Calculated properties

Compound & Case & Functional & Remark & ¹⁷O quadrupole coupling constant (C_Q) [MHz] \\
\hline
amorphous InGaZnO$_{4}$ & O atom (bonded to 1 In, 1 Ga and 1 Zn; to 1 In, 2 Ga and 1 Zn without the defect; 2.71 Å from the defect) at an O vacancy holding two H (charge +2; as one H on metal and a hydroxyl; the missing O was bonded to 1 In, 1 Ga and 1 Zn; nearest metals Zn at 1.9 Å, Ga at 2.0 Å, In at 2.5 Å, Ga at 2.7 Å and Ga at 3.1 Å) & HSE06 on r²SCAN geometries & such values missed their lab check; a learned potential made the glass; the sign means little, as η is near 1 & -3.57 \\